ScAuO3 (Cmmm, No. 65) by GGA-PBEsol → Debye temperature from elastic constants 379.3 K
NbVN2 (P3m1, No. 156) by HSE → Debye temperature from elastic constants 461.1 K
CrNi4 (I4/m) by GGA-PBEsol → Debye temperature from elastic constants 546.9 K
NaHgBiBr3Cl3 (P1, No. 1) by GGA-PBEsol → Debye temperature from elastic constants 106.4 K
MgInP (P3m1, No. 156) by GGA-PBEsol → Debye temperature from elastic constants 280.3 K
NaGaGeO4 (I-4) by GGA-PBEsol → Debye temperature from elastic constants 337.4 K
Sn2Si2CGe3 (Pmm2, No. 25) by PET-OMat-S (machine-learned potential) → Debye temperature from elastic constants 312.4 K
Y3LuGa4 (Cm, No. 8) by MACE-MPA-0 (machine-learned potential) → Debye temperature from elastic constants 270.5 K
Ti2TaNbC4 (Pmmm, No. 47) by GGA-PBEsol → Debye temperature from elastic constants 771.8 K
Cd4Zn4S5Se3 (R3m) by GGA-PBEsol → Debye temperature from elastic constants 244.4 K
KGeAs (R3m, No. 160) by GGA-PBEsol → Debye temperature from elastic constants 268.8 K
AgCuAl2Se4 (I-4, No. 82) by vdW-DF2 → Debye temperature from elastic constants 242.4 K